Calculated properties

Q: What does DFT-PBEsol give for Cl diffusion along the (11-22)[1-100] symmetric tilt grain boundary in hcp Ru (remark: the same calculation in r2SCAN missed its lab check)?
A: The ΔE for moving the solute from its most stable bulk Ru site to the segregation site (negative = downhill) is -0.88 eV.